First-principles data

| crystal | symmetry | case | theory | volume [A^3/atom] |
|---|---|---|---|---|
| GaIr2Hf | I4/mmm, no. 139 | under biaxial strain of -1.6% in the (001) plane | PBEsol | 15.2 |